BaPd2Ag4 in I4/mmm, (100) surface, 7.0 Å film
functional: r2SCAN meta-GGA
N(E) within ~0.2 eV of E_F: 0.219 states/eV per atom